DFT results

Task: estimate the PBE0-D3(BJ)//ωB97X-D3(BJ) result for the vapor-phase conversion of NbF5 to Nb(N(CH3)2)F4 by ligand exchange with SiH3N(CH3)2 (byproduct SiH3F) (remark: not checked against measurements).
Answer: reaction enthalpy ΔH_r (298 K) -35.7 kJ/mol

Task: estimate the r2SCAN-D4//PBE0-D3(BJ) result for the gas-phase reaction CHCCHCHCCH → CHCCHCHCC + H (remark: not checked against measurements).
Answer: heat of reaction, ΔH, at 298 K 509.5 kJ/mol

Task: estimate the ωB97M(2)//PBE0-D3(BJ) result for the gas-phase reaction BCl2(NiPr2) → BHCl2 + iPrN=CMe2 (remark: not checked against measurements).
Answer: ΔrH(298 K) 195.1 kJ/mol

Q: What does r2SCAN-D4//ωB97X-D3(BJ) give for the vapor-phase oxidative addition (OA) step NiCl2 + HCl → NiHCl3 (remark: the same calculation in ωB97M-V missed its lab check on transition metals' reaction enthalpies; a species has a lower, rearranged form)?
A: The reaction enthalpy ΔH_r (298 K) is 167.2 kJ/mol.

Q: What does ωB97M(2)//PBE0-D3(BJ) give for the gas-phase reaction SiMeCl3 + HF → SiFCl3 + CH4?
A: The ΔrH(298 K) is -120.2 kJ/mol.

Task: estimate the r2SCAN-D4//PBE0-D3(BJ) result for the gas-phase reaction Al(vinyl)3 → AlH(vinyl)2 + C2H2 (remark: not checked against measurements).
Answer: ΔrH(298 K) 193.5 kJ/mol

Q: What does CCSD(T)//PBE0-D3(BJ) give for the gas-phase reaction Se(vinyl)2 → SeH(vinyl) + C2H2 (remark: not checked against measurements)?
A: The ΔrH(298 K) is 140.9 kJ/mol.

Q: What does optB88-vdW//PBE0-D3(BJ) give for the gas-phase reaction CF2CCHCCF → CFCCHCCF + F (remark: not checked against measurements)?
A: The heat of reaction, ΔH, at 298 K is 471.5 kJ/mol.

Task: estimate the ωB97M(2)//PBE0-D3(BJ) result for the gas-phase reaction Ge(OtBu)4 → Ge(OH)(OtBu)3 + Me2C=CH2 (remark: not checked against measurements).
Answer: ΔrH(298 K) 69.3 kJ/mol

Task: estimate the CCSD(T)//PBE0-D3(BJ) result for the gas-phase reaction SiMe2Cl2 + HF → SiMeFCl2 + CH4.
Answer: ΔrH(298 K) -135.5 kJ/mol

Task: estimate the r2SCAN+rVV10//PBE0-D3(BJ) result for the gas-phase reaction cyclo[C(CH2CH3)(SiH3)CHCHCHCH] → EtCp + SiH3 (remark: not checked against measurements).
Answer: heat of reaction, ΔH, at 298 K 252.1 kJ/mol

Task: estimate the PBE0-D3(BJ)//ωB97X-D3(BJ) result for the gas-phase reaction Si(CH3)3(N(CH3)2) + Si(OH)(OSiH3)3 → Si(OH)(CH3)3 + Si(OSiH3)3(N(CH3)2) (second reactant: a molecular model of a lone silanol; surface modeled: silica) (remark: not checked against measurements).
Answer: reaction enthalpy ΔH_r (298 K) -7.8 kJ/mol

Task: estimate the ωB97M-V//ωB97X-D3(BJ) result for the vapor-phase conversion of SnCl4 to Sn(N(CH3)2)Cl3 by ligand exchange with SiH3N(CH3)2 (byproduct SiH3Cl) (remark: not checked against measurements).
Answer: reaction enthalpy ΔH_r (298 K) 21.7 kJ/mol, Gibbs free energy of reaction at 100 °C and 1 bar 21.1 kJ/mol, Gibbs free energy of reaction at 200 °C and 1 bar 21.4 kJ/mol, Gibbs free energy of reaction at 300 °C and 1 bar 21.7 kJ/mol and Gibbs free energy of reaction at 400 °C and 1 bar 22.2 kJ/mol

Q: What does CCSD(T)//PBE0-D3(BJ) give for the gas-phase reaction BH2(NMe2) → BH3 + MeN=CH2 (remark: not checked against measurements)?
A: The ΔrH(298 K) is 254.8 kJ/mol.

Task: estimate the PBE0-D3(BJ)//ωB97X-D3(BJ) result for the gas-phase silylation MoO2Br2 + SiH2Cl2 → MoO2(SiHCl2)Br + HBr (remark: not checked against measurements; a species has a lower, rearranged form).
Answer: reaction enthalpy ΔH_r (298 K) 114.3 kJ/mol

Task: estimate the CCSD(T)//PBE0-D3(BJ) result for the gas-phase reaction ZrCp2Cl2 + NH3 → ZrCp2Cl(NH2) + HCl (remark: not checked against measurements).
Answer: ΔrH(298 K) 94.9 kJ/mol